DFT results

At the HSE06-D3(BJ)//r2SCAN+rVV10 level, the reaction O-AlMe(OiPr)* + H2O → O-Al(OH)(OiPr)* + CH4 (co-reactant's ligand exchange; following O-H* + AlMe2(OiPr) → O-AlMe(OiPr)* + CH4; the grafted Al is bonded to two O and one OH of the surface) on hydroxylated monoclinic HfO2(001), with 7.6 bridging OH per nm² (1.06 nm² cell) shows a computed pre-reaction bandgap of the thin slab with surface states included of 5.29 eV, an energy of the slab's highest occupied state with respect to vacuum prior to reaction of -7.13 eV, a slab LUMO energy relative to vacuum before the reaction step of -1.83 eV, a computed HOMO–LUMO gap of the thin slab after reaction (including surface states, any gaseous by-product removed) of 5.77 eV, a vacuum-aligned highest occupied eigenvalue of the slab in the final state without any gas-phase product of -7.52 eV and an energy of the slab's lowest unoccupied state relative to the vacuum level after reaction and removal of any gas-phase product of -1.75 eV.

According to r2SCAN with HSE06 band edges, substitutional rhodium on the silicon site in orthorhombic Si2CN4 (silicon carbodiimide nitride) in Aea2, No. 41 (μ_Rh − μ_Rh(elemental) = 0 eV, μ_Si − μ_Si(elemental) = -2.98 eV) (remark: the host itself is unstable; the chemical potentials are unsure; an unsure finite-size correction; not checked against measurements) has a formation energy at the VBM for charge state -3 of 15.47 eV, a formation energy at the VBM for charge state -4 of 20.70 eV and a formation energy at the VBM for charge state -5 of 26.95 eV.

According to r2SCAN, an unsupported (111) film with a thickness of 1.14 nm, made of cubic TaN (tantalum nitride) in Fm-3m, No. 225 (9 atomic layers, Ta-terminated on both sides, T = 300 K, transport along [10-1], projected onto atomic spheres) has a layer-resolved ballistic conductance fraction (layer 1 from the top, Ta plane) of 16.3 %, a layer-resolved ballistic conductance fraction (layer 2 from the top, N plane) of 4.4 %, a layer-resolved ballistic conductance fraction (layer 3 from the top, Ta plane) of 15.8 %, a layer-resolved ballistic conductance fraction (layer 4 from the top, N plane) of 3.3 % and a layer-resolved ballistic conductance fraction (layer 5 from the top, Ta plane) of 20.4 %.

At the r2SCAN level, an O atom (bonded to 3 Ga; 3.24 Å from the defect) at an O vacancy with one H 2.3 Å away (charge -1; as H on metal; the missing O was bonded to 1 In and 3 Ga; the metals nearest to the vacant site are Ga at 1.6 Å, Ga at 1.7 Å, Ga at 2.3 Å, In at 2.7 Å and Ga at 3.3 Å) in amorphous ternary oxide containing indium and gallium in a mole ratio of 1 to 2 (remark: not checked against measurements; a learned potential made the glass; metals trap two of the electrons, and in HSE06 such forms are almost never as stable as charge +1; without the cell's charged background, about 0.2 eV higher per unit of positive charge; with the core hole its sign may differ) shows an initial-state contribution to the O 1s binding energy shift from the average over O atoms in the defect-free film of 0.26 eV and an initial-state O 1s core-level binding energy shift relative to the same atom in the defect-free structure of 0.04 eV.

At the r2SCAN+rVV10 level, the reaction Al-N + H2S → Al-SH + H-N of one molecule with one Al-N bond in non-crystalline AlN (at one 1.81 Å bond picked for a low transition state and for a low product, with the attacked Al bonded to 4 N, and the leaving N to 4 Al at angles of 86°, 109° and 126° to the bond) (remark: a learned potential made the glass; other bonds change too; the attacked bond doesn't fully break) shows a ZPE correction to the TS energy (relative to the gas-phase molecule and the empty glass) of 0.06 eV and a zero-point vibrational energy correction to the reaction energy (isolated molecule and bare glass as reactants) of 0.21 eV.

At the rev-vdW-DF2 level, the band of the antisymmetric Si-C stretch of CH3 bonded to Si (mixed with the rock of CH3 bonded to Si; 2 modes per cell) at the reacting site after the step SiMe3(NMe2) → SiMe3* + NMe2* on adsorbate-free monoclinic ZrO2(-111) (1.3 nm² surface cell) (remark: not checked against measurements; the product may have lower forms) shows an infrared intensity per cell for polarization perpendicular to the surface of 0.1 km/mol.

At the TASK on r2SCAN geometries level, AlP (F-43m) with C on 3.12% of the Al sites (7.6×10²⁰ cm⁻³) (periodic array of neutral dopants, at the undoped r2SCAN lattice, no spin-orbit coupling) (remark: not checked against measurements; one dopant per cell can't show mixed charge states) shows a number of free charge carriers in the host bands per impurity atom of 0.00.

At the rev-vdW-DF2 level, SiH2CH3 adsorbate on delta-Ni2Si(100) indexed with b < a < c, Ni termination, precovered with CO at 5.7 nm⁻² (supercell area of 1.05 nm²) (remark: the layer rearranges into a higher form than its reference, and a lower one may exist) shows a net atoms-in-molecules (AIM) charge of the adsorbate of 0.22 e, a Δφ on adsorption of -0.32 eV and a highest adsorbate normal-mode frequency (harmonic approximation) of 3071 cm^-1.

At the HSE06 level, C on O's site in HfZrO4 in Pc (on the O site with 1 Hf + 2 Zr neighbours at a mean 2.11 Å, net spin 1 μB at charge +1 and 0 μB at charge 0, in a metastable form at charge +1) (remark: one charge is never the lowest (negative U)) shows a (+/0) level relative to the valence band maximum of 3.01 eV and a (+/0) level's depth below the conduction band minimum of 2.60 eV.

According to PBEsol ΔSCF on r2SCAN+rVV10 geometries, an O atom (bonded to C, and to W of the surface; one of 2 alike) of intact adsorbed tricarbonyl(1,3-cyclohexadiene)ruthenium on bare W(110) (coverage 0.88 per nm²) (remark: not checked against measurements; partly dissociated, with a bond stretched by over 18%) has a core-level O 1s binding-energy shift (relative to O bonded to C in gaseous Ru(chd)(CO)3, after adding the adsorbate-free surface's work function) of -3.34 eV.

At the r2SCAN+rVV10 level, β-Si3N4(10-10) with 4.5 NH2 and 4.5 NH per nm², after replacing 0.8 NH2 per nm² by Cl (1.32 nm² supercell) shows a ΔE_vac vs. the unmodified surface (referenced to the potential deep in the slab) of 0.33 eV.

At the r2SCAN+rVV10 level, the reaction O-H* + O-Zr(C5H5)(NMe2)2* → (O)2Zr(C5H5)(NMe2)* + HNMe2 (later ligand exchange; following O-H* + ZrCp(NMe2)3 → O-Zr(C5H5)(NMe2)2* + HNMe2; the grafted Zr is bonded to one O of the surface) on (OH + H)/Si(100)-(2×1) at one pair per dimer with all OH along the same edge of the row (cell area 1.18 nm²) shows a ZPE correction to the activation barrier of 0.04 eV.

According to PBEsol on r2SCAN geometries, titanium interstitial in amorphous Ru50Zr50 (inserted into the largest voids, then relaxed, average over sites) (remark: not checked against measurements; a learned potential made the glass; some hops end in hardly any well) has a solution energy at the saddle point of the lowest-barrier hop, relative to bulk Ti of 1.02 eV.

According to r2SCAN, an O atom (bonded to 2 Ga and 2 Zn; 2.92 Å from the defect) at an O vacancy holding one H (charge -1; as H on metal; the missing O was bonded to 3 Ga; nearest metals Ga at 1.7 Å, Ga at 1.8 Å, Ga at 2.2 Å, Zn at 2.9 Å and Ga at 3.1 Å) in amorphous Ga-Zn oxide (Ga:Zn = 2:1) (remark: such values missed their lab check; a learned potential made the glass; metals trap two of the electrons) has a C_Q(¹⁷O) of 3.15 MHz and a η (EFG) of 0.09.

At the r2SCAN+rVV10 level, MeOH adsorbed on hydroxylated α-Al2O3(0001), with 5.1 terminal OH and 5.1 bridging OH per nm² (molecularly adsorbed at 0.73 per nm²) (remark: a bond of the surface opens) shows a net QTAIM charge of the adsorbate of -0.02 e and a vacuum energy level shift on adsorption of -0.87 eV.

According to r2SCAN, V_O + H near the interface of o-Hf0.5Zr0.5O2(100) on amorphous SiO2 (1.9 Å deep in a-SiO2, measured from interface 1) (remark: one site in one model; the defect moves or rebonds away from this site; a nearby site is lower; a lower state of another sort isn't counted; the passivant doesn't stay bonded at the defect; not checked against measurements) has a binding energy (positive if bound) relative to interstitial H 2.8 Å into the amorphous SiO2 (Fermi level at the VBM of orthorhombic Hf0.5Zr0.5O2) of -0.04 eV.